First-principles data

trigonal MoAlSi (P3212), substitutional Sn on the Al site, site fraction 1/9; GGA-PBEsol; energy of substitution: 1.17 eV
4H-SiC, substitutional Sb on the Si site (site 2 of 2), site fraction 1/16; LAK (remark: doubtful: it includes the strain energy of another functional's geometry); energy of substitution: 5.53 eV
rocksalt CaTe, substitutional Br on the Te site, site fraction 1/16; GGA-PBE; energy of substitution: 0.29 eV
tetragonal WMoSi4 (P4/mmm), substitutional vanadium on the W site, site fraction 1/4; MACE-MPA-0 (machine-learned potential); energy of substitution: -0.24 eV
orthorhombic SnGeSiN4 (Imma), substitutional Sb on the Ge site, site fraction 1/4; revPBE (remark: doubtful: it includes the strain energy of another functional's geometry); energy of substitution: 2.53 eV
orthorhombic Pd2Si (Pnma), substitutional Au on the Pd site (4-fold site), site fraction 1/16; GGA-PBE (remark: doubtful: it includes the strain energy of another functional's geometry); energy of substitution: 1.32 eV
cubic LaB6 (Pm-3m), substitutional Sr on the La site, site fraction 1/8; PET-MAD-S 1.6 (machine-learned potential); energy of substitution: 0.21 eV
In3AlP4 (R3m), Zn substituting for Al, 1 in 4; GGA-PBEsol; energy of substitution: 1.28 eV
Ti4N4SO (Cm), Si substituting for N (site 1 of 2), 1 in 12; GGA-PBEsol (remark: doubtful: it includes the strain energy of another functional's geometry); energy of substitution: 0.73 eV
cubic perovskite SrTiO3, substitutional N on the O site, site fraction 1/24; optB88-vdW (remark: doubtful: it includes the strain energy of another functional's geometry); energy of substitution: 5.11 eV
tetragonal SnSiO4 (P-421m), substitutional Bi on the Sn site, site fraction 1/4; revPBE (remark: doubtful: it includes the strain energy of another functional's geometry); energy of substitution: 3.16 eV
rhombohedral BiRuO3 (R3c), substitutional Sn on the Bi site, site fraction 1/6; PET-OMAD-S (machine-learned potential); energy of substitution: -0.32 eV
tetragonal ZrOS, substitutional Sc on the Zr site, site fraction 1/8; r²SCAN; energy of substitution: 1.15 eV
Ge5Si3 (R3m), Al substituting for Si (site 1 of 3), 1 in 12; r²SCAN (remark: doubtful: it includes the strain energy of another functional's geometry); energy of substitution: 0.41 eV
trigonal Cu2GaInO4 (P-3m1), substitutional Cd on the In site, site fraction 1/4; MACE-MPA-0 (machine-learned potential); energy of substitution: 1.57 eV
monoclinic Ga3Al2P3As2 (Cm), substitutional Ge on the Al site (next to 1 As and 3 P), site fraction 1/6; PET-OMat-S (machine-learned potential); energy of substitution: 1.47 eV
InSb (P3m1), Ga substituting for In, 1 in 18; GGA-PBE; energy of substitution: 0.02 eV
trigonal MgZnSe2 (P3m1), substitutional P on the Se site (next to 1 Mg and 3 Zn), (0001)-oriented, in-plane biaxial strain of -0.8%, 1 of 18 sites doped; GGA-PBEsol; energy of substitution: 2.28 eV
rhombohedral NiS (R-3m), substitutional Bi on the Ni site, site fraction 1/14; GGA-PBE; energy of substitution: 0.84 eV
TiSnSSe3, P substituting for S in a sheet, 1 in 6; r²SCAN (remark: doubtful: it includes the strain energy of another functional's geometry); energy of substitution: 2.33 eV
wurtzite ZnTe (P63mc), As substituting for Te, 1 in 18; LDA (remark: doubtful: it includes the strain energy of another functional's geometry); energy of substitution: 1.00 eV
trigonal In3NAs2 (P3m1), substitutional O on the N site, site fraction 1/4; r²SCAN; energy of substitution: -3.15 eV
hexagonal Mg17La2 (P63/mmc), substitutional Zn on the Mg site (12-fold site), site fraction 1/34; PET-OMAD-S (machine-learned potential); energy of substitution: -0.12 eV
HfZr2S2Se4 (P3m1), P substituting for Se (site 3 of 4), 1 in 16; PBE+D3(BJ); energy of substitution: 1.98 eV